First-principles data

compound & space group & system & functional & remark & result \\
\hline
Zr8GeSi7 & #6 & - & PBEsol & - & ρ_calc 5.96 g/cm^3; signed distance to the hull of all other phases (positive above) 4 meV/atom; Fermi-level density of states 0.22 per eV per atom \\
wurtzite MgTe & P63mc & - & r2SCAN+rVV10 & - & bulk modulus 38 GPa \\
BeSiP2 & #33 & - & r2SCAN+rVV10 & - & shear modulus μ 75 GPa; Young modulus 180 GPa \\
KMoN2 & #15 & - & r2SCAN+rVV10 & - & average volume per atom 17.9 A^3/atom \\
Li2Mg3SnP4 & #164 & - & r²SCAN & - & enthalpy of formation -0.62 eV/atom \\
SrNdGaO4 & #39 & - & r²SCAN & 4f moments left out & net spin moment 0.00 μB/atom \\
ZrIr & Cmcm & - & r²SCAN & - & enthalpy of formation -0.97 eV/atom \\
LiSbTe2 & #164 & - & r2SCAN+rVV10 & - & ρ_calc 5.65 g/cm^3; signed distance to the hull of all other phases (positive above) 28 meV/atom; cohesive energy (E_coh) 2.84 eV/atom \\
Ni7Pt2 & #12 & - & r²SCAN & - & net spin moment 0.70 μB/atom \\
V2O5·3H2O & #5 & (001) face & HSE06, with the vacuum from r2SCAN+rVV10 & - & EA (HSE06, most stable surface) 6.36 eV \\
CsTa13GaBi4 & #47 & (001) face & r²SCAN & - & specific surface energy 0.21 J m⁻² \\
CeY2Nb3O12 & #15 & - & r²SCAN & - & enthalpy of formation -3.43 eV/atom \\